First-principles data

TiI₄/fluorinated m-HfO₂(1̄11) (18.3 F nm⁻²), associative (non-dissociative) adsorption at 0.76 nm⁻² | r²SCAN+rVV10 (remark: the surface is metastable, as it has a lower form; a bond of the surface opens) | surface preparation energy (distortion to the adsorption geometry) 1.52 eV | ΔE_def of the adsorbate 0.97 eV | interaction term of the adsorption energy, with adsorbate and surface in their deformed geometries -3.11 eV | nonlocal dispersion component of E_ads -0.50 eV | adsorption ΔZPE 0.01 eV | highest harmonic wavenumber of the adsorbate 319 cm^-1
HfO₂ in the tetragonal P42/nmc structure with Ga replacing 18.8% of the cations, charge-balanced by vacancies on 4.69% of the O sites, stress-free, Hf₂₆Ga₆O₆₁ SQS supercell, one configuration | r²SCAN+rVV10 (remark: the tetragonal cell is distorted, and is tetragonal only on average) | ⟨Z*⟩ of Ga 3.32 e | ⟨Z*⟩ of Hf 5.08 e | ⟨Z*⟩ of O -2.49 e
polar orthorhombic (Pca21) ZrO2 with Y on 12.5% of the cation sites and W on 6.25% of the cation sites, stress-free, one quasi-random Zr26Y4W2O64 cell, single domain, axis 1 the long one and 3 along the polarization as counted from fluorite | HSE06 (remark: not checked against measurements) | elastic stiffness constant C44 80 GPa | elastic stiffness constant C55 63 GPa | elastic stiffness constant C66 98 GPa
AlAs (F4̄3m, no. 216), slip by 1/2[11̄0] on the (111) plane, shuffle set, εxx = εyy = −2% with x and y in the slip plane | LDA on r²SCAN geometries (remark: not checked against measurements) | unstable SFE with out-of-plane relaxation only 980 mJ/m²
Co4SnSb12 (Im-3), r2SCAN structure | PBEsol | product of bulk resistivity and electron mean free path, ρ₀λ, for constant mean free path 27.1 ×10⁻¹⁶ Ω m²
a Si dangling bond (backed by two N and one O) near the interface of Si2N2O on Si(001), 3.4 Å into the amorphous Si2N2O from interface 2, total charge 0, reaction: Si-F + H2O → Si-OH + HF | r²SCAN + transition-state theory with a kT/h prefactor (remark: one path at one site in one model; not checked against measurements) | log10 of the ZPE-corrected forward rate constant in s⁻¹ at 125 °C -4.8 | log10 of the ZPE-corrected forward rate constant in s⁻¹ at 400 °C 2.6
In-Ga-O in the amorphous phase (In:Ga at. ratio 1:2), O atom (bonded to 2 In and 1 Ga; to 2 In and 2 Ga without the defect; 1.49 Å from the defect) at an O vacancy (charge +2; the missing O was bonded to 1 In and 2 Ga; nearest metals In at 1.9 Å, Ga at 2.0 Å, Ga at 2.1 Å, In at 3.3 Å and In at 3.4 Å) | r²SCAN (remark: not checked against measurements; a learned potential made the glass; includes a lasting rearrangement of the glass; without the cell's charged background, about 0.2 eV higher per unit of positive charge; with the core hole its sign may differ) | O 1s XPS binding energy shift (initial-state approximation) referenced to the mean of all O sites in the defect-free film 0.27 eV | O 1s binding energy shift without final-state effects, relative to the same atom in the absence of the defect 0.13 eV
gaseous SiF3(OiPr)⁻, doublet, anion of: trifluoro(isopropoxy)silane | ωB97X-D3(BJ) (remark: the ion is at best metastable) | ∠(F–Si–O)_max 106 deg
Hf₂Si₂O₅N₂ in non-crystalline form, reaction Hf-N + NH3 → Hf-NH2 + H-N of one molecule with one Hf-N bond, for one representative 2.38 Å Hf–N bond, attacked Hf coordinated by 4 O and 2 N, leaving N by 2 Si and 2 Hf, at 94°, 96° and 141° to the breaking bond | r²SCAN+rVV10 (remark: this method missed its lab check on reaction energies; a learned potential made the glass; other bonds change too; the search is unsure in glasses with a metal) | reaction free energy (25 °C, 1 bar of each gas) 1.19 eV | reaction free energy (400 °C, 1 bar of each gas) 1.84 eV | reaction free energy (900 °C, 1 bar of each gas) 2.66 eV
clean Mo(110), ordered monolayer of the phosphonic acid C6H7O3P (R-PO(OH)2 → RPO3* + H2, R = phenyl), surface density 3.58 molecules per nm², 1 in each cell | rev-vdW-DF2 (remark: not checked against measurements) | energy change per molecule on reaction of the gas with the uncoated surface (negative if energy is released) -3.65 eV | reaction energy per unit area relative to the uncoated surface and gas-phase molecules (negative = favorable) -13.0 eV/nm² | bare-substrate work function 4.84 eV
ZrSi₂ (Cmcm, no. 63), substitutional Cu on the Si site (Cu_Si), Wyckoff 4c site of Si, shortest interatomic distance 2.60 Å (to Si) | RPBE + defect scattering theory (remark: not checked against measurements) | direction-averaged residual resistivity per atomic percent in the dilute limit 20.6 μΩ cm per at.%
F segregant at the Ta-terminated Mo(110)/WC-type TaN(0001) coincidence interface, area per solute 1.05 nm², supercell with 15:14 surface cells, rotation angle 0.4°, in-plane strains in TaN of 1.4% and -0.7% | r²SCAN (remark: this method missed its lab check; an idealized interface, with no sites tried inside the TaN; the host has moments that may be an artifact) | Rice-Wang change in cleavage work per impurity atom (negative when embrittling), impurity left on the TaN side of the cleaved interface -4.38 eV | change in work of separation per unit area, solute on the TaN fracture surface -0.67 J/m^2